Calculated properties

Co<sub>2</sub>CuAl<sub>2</sub> [I4/mmm], V<sub>Cu</sub><sup>×</sup> defect, supercell of 25 atoms
functional: DFT-LDA
density of states within about 0.4 eV of the Fermi energy: 0.778 states/eV per atom
near-E<sub>F</sub> spin polarization: -49.49 %
net spin magnetic moment per cell: 11.53 μ_B
largest atomic spin magnetic moment: 1.204 μ_B

SrCa<sub>2</sub>Au [P4mm]
functional: DFT-LDA
density of states within about 0.4 eV of the Fermi energy: 0.836 states/eV per atom

YNiSn [P31m], In<sub>Sn</sub> defect, substituted fraction x = 1/9
functional: MACE-MPA-0 (machine-learned potential)
substitution energy E<sub>sub</sub>: 0.45 eV

Hf<sub>2</sub>RhAu<sub>3</sub> [P4mm]
functional: r2SCAN meta-GGA
calculated bandgap energy: 0.00 eV

RbLi2F3 [I4/mmm], (100) surface, 5.8 Å film
functional: HSE06 hybrid DFT
EA: 0.82 eV

Sr<sub>2</sub>CdAsSb [Cmc2<sub>1</sub>], Sn<sub>Sb</sub> defect, substituted fraction x = 1/6
functional: optB88-vdW
remark: doubtful: it includes the strain energy of another functional's geometry
substitution energy E<sub>sub</sub>: 1.28 eV

Pb<sub>3</sub>S<sub>2</sub>Se [P2<sub>1</sub>/m], (0 1 0) surface plane, 6.0 Å thick
functional: WC
ionisation energy: 4.50 eV

SnSi<sub>6</sub>C<sub>2</sub>Ge<sub>5</sub> [P1]
functional: r²SCAN-L
density of states within about 0.4 eV of the Fermi energy: 0.089 states/eV per atom

β-Pt<sub>2</sub>Si
functional: optB88-vdW
density of states within about 0.4 eV of the Fermi energy: 0.224 states/eV per atom

SrRuNiSi2 [I-4m2], Pd substituting for Ni, 1 in 5
functional: HSE06 hybrid DFT
substitution energy E<sub>sub</sub>: -0.65 eV

A15 Cr<sub>3</sub>Ge
functional: HSE06 hybrid DFT
density of states within about 0.4 eV of the Fermi energy: 0.524 states/eV per atom

Mg<sub>3</sub>Ag<sub>2</sub>Ga<sub>4</sub>Al<sub>2</sub> [P-3m1], (0001) surface plane, 12.2 Å thick
functional: r2SCAN meta-GGA
avg. NN distance r<sub>NN</sub>: 2.649 Å
film thickness measured between the outermost atomic centers: 9.853 Å
min. internuclear distance: 2.540 Å

Cs<sub>2</sub>CrF<sub>6</sub>, film with its surfaces parallel to the (110) planes, t ≈ 13 Å, outermost F atoms replaced with H
functional: PBEsol+DMFT
largest screened d-shell local moment in the paramagnetic phase: 2.889 μ_B
maximum short-time (τ = 0) d-shell moment: 3.013 μ_B

Sr2Ru3O8 [C2/m], neutral Ru vacancy (site 2 of 2), 26-atom cell, from the pure elements
functional: r²SCAN+rVV10
remark: doubtful: it includes the strain energy of another functional's geometry
formation energy: 1.81 eV

CaMgLa<sub>4</sub>Se<sub>5</sub>S [Pm]
functional: DFT (PBEsol)
E<sub>form</sub>: -1.87 eV atom⁻¹

BeZnSe<sub>2</sub> [Pmn2<sub>1</sub>]
functional: HSEsol
calculated direct gap E<sub>g</sub>,dir: 3.249 eV

Ir2Rh3 [P21/m], (010) surface, 5.7 Å film
functional: r2SCAN meta-GGA
avg. NN distance r<sub>NN</sub>: 2.622 Å
film thickness measured between the outermost atomic centers: 3.702 Å
min. internuclear distance: 2.609 Å

BaPt<sub>3</sub> [R-3m], (10-10) surface plane, 5.2 Å thick
functional: DFT (PBEsol)
WF: 3.54 eV

Rh<sub>2</sub>SnPb<sub>3</sub> [Fmm2]
functional: DFT (PBEsol)
density of states within about 0.4 eV of the Fermi energy: 0.521 states/eV per atom
mixing enthalpy with respect to I4/mcm RhSn<sub>2</sub> and I4/mcm RhPb<sub>2</sub>: 12.85 meV per atom

La<sub>6</sub>In<sub>2</sub>CO [Fm-3m], N<sub>C</sub> defect, substituted fraction x = 1/4
functional: DFT (PBEsol)
density of states within about 0.4 eV of the Fermi energy: 0.589 states/eV per atom

Pb<sub>7</sub>SeTe<sub>6</sub> [P-1], Se<sub>Te</sub><sup>×</sup> defect (site 2 of 3), supercell of 28 atoms
functional: r2SCAN meta-GGA
average outward displacement of the defect's nearest neighbors: -0.102 Å
max. displacement of host atoms: 0.138 Å

CdHgZn2Te4 [R3m, #160], B replacing Zn (site 2 of 2), 1 in every 8 substituted
functional: HSE06 hybrid DFT
substitution energy E<sub>sub</sub>: 4.08 eV

Zr<sub>6</sub>AlGa<sub>2</sub>N<sub>3</sub> [C2/m]
functional: HSEsol
calculated bandgap energy: 0.00 eV

La<sub>4</sub>Ag<sub>3</sub>Zn [P4/mmm], In<sub>Zn</sub> defect, substituted fraction x = 1/4
functional: mBEEF
density of states within about 0.4 eV of the Fermi energy: 0.896 states/eV per atom